Al3GaN4 in Pm-3m
functional: PET-OMat-S (machine-learned potential)
ΔE_mix vs. Fm-3m AlN and Fm-3m GaN: 28.93 meV/atom

ordered Al0.25Ga0.75N in No. 221
functional: MS2
ΔE_mix vs. Fm-3m AlN and Fm-3m GaN: 28.99 meV/atom